First-principles data

formula; symmetry; functional; result
Mn2FeB2; P4/mbm; PBEsol+DMFT at 600 K with a fixed double counting; magnetic ions' share of the states at the poorer edge of the gap by DMFT, taken as 0 if there is no gap or a wide band sets it 0.00 %
Li2CN2; I4/mmm; diffusion Monte Carlo on cohesion (with LDA's fixed nodes); cohesive energy by diffusion Monte Carlo 4.83 eV per atom
ZnGa2GeN4; I-42m; r²SCAN; volume 11.3 Å³/atom
perovskite YVO3; Pnma; HSE06; "density 5.57 g/cm³; energy above competing phases -30 meV/atom"